Calculated properties

Within RPBE at r2SCAN's lattice, As on Si's site next to O on C's site in 4H-SiC in P63mc (4H polytype, charge +1, Cs symmetry) is found to have an average distance between the defect O atom and 3 neighboring Si atoms of 1.822 Å.